Calculated properties

Task: estimate the PBEsol on HSE06 geometries result for the mean line of the regular Si atoms inside the Si in a stack of SiO2 on Si(001) under 1.5% biaxial tension (remark: one small model of the interface; the frozen core made Si's shifts 12% too large in test molecules).
Answer: spread (standard deviation) of initial-state 2p core-level shifts among silicon atoms 0.08 eV